First-principles data

When β-MoB [Cmcm] (-0.5% biaxial strain in the (010) plane) is calculated with HSE06 (remark: without LO-TO splitting), the maximum zone-center phonon frequency (no LO-TO splitting) is 712 cm^-1. We ran rev-vdW-DF2 on ordered In₀.₄Ga₀.₆N [Imm2] and found that its harmonic mean of the directional hole effective masses is 0.922 m₀. We ran PBEsol on Al₂CNSc₆ [Fm3̄m] and found that its VRH Poisson's ratio is 0.180, its polycrystalline longitudinal sound velocity is 8.315 km/s, its vt (polycrystal) is 5.193 km/s and its Debye characteristic temperature from elastic data is 659.2 K. When GeS₅Sr₄ [I4/mmm] is calculated with PBEsol, the mean atomic volume is 25.3 Å³/atom. We ran r²SCAN on AlBa₂Zn₂ [Immm] (on the lattice of Sr2Zn2Al) and found that its DOS within ~0.2 eV of EF is 0.648 states/eV per atom. When gamma-CsPbI3 [Pnma] (-1% biaxial strain in the (001) plane) is calculated with r²SCAN, the theoretical smallest direct gap is 2.948 eV. We ran PET-OMat-S (machine-learned potential) on ordered Ba₀.₂₅Sr₀.₇₅S [P4/mmm] and found that its formation enthalpy is -2.12 eV atom⁻¹. When Bi₂In₅PSb₂ [R3m] is calculated with PBEsol (remark: without LO-TO splitting), the maximum zone-center phonon frequency (no LO-TO splitting) is 285 cm^-1.